{"formula": "monoclinic Ba₂Sc₂(B₂O₅)(BO₃)₂", "sg": "C2/c", "xc": "r2SCAN meta-GGA", "bulk modulus B_0 [GPa]": 101}
{"formula": "Sc4In2O9", "sg": "P-3c1", "xc": "r2SCAN meta-GGA", "ρ_calc [g/cm3]": 5.08, "signed distance to the hull of all other phases (positive above) [meV atom⁻¹]": 45, "cohesive energy per atom [eV/atom]": 6.24}
{"formula": "211 MAX phase Nb₂AlC", "xc": "r2SCAN meta-GGA", "r2SCAN resistivity of a square wire of width 8 nm at 300 K, including any spin-orbit correction [μΩ cm]": 20.6, "Drude momentum relaxation time of electrons at 300 K in r2SCAN, with any spin-orbit coupling correction included [fs]": 13.3, "r2SCAN Ziman electron-phonon resistivity at 77 K, SOC-corrected where applicable [μΩ cm]": 1.57, "r²SCAN intraband plasma frequency with spin-orbit coupling correction, if any [eV]": 4.76, "temperature coefficient of the phonon-limited resistivity at 300 K (r2SCAN, with any spin-orbit correction) [% per K]": 0.425, "ratio of the largest to the smallest principal resistivity": 5.05}
{"formula": "trigonal HgPt₂S₃", "sg": "P3̄m1", "xc": "r2SCAN meta-GGA", "shear modulus of elasticity [GPa]": 27, "modulus of elasticity in tension [GPa]": 71}